First-principles data

* Mn5Sr5O13 (space group P4/m), at a temperature of 300 K: r2SCAN+U phonon thermal conductivity along the a axis 3.6 W/mK, κL along b 3.6 W/mK, LTC along the c-axis 5.2 W/mK
* Ba6ZrS8 (space group Fm-3m): r2SCAN and r2SCAN+rVV10 εs 12.6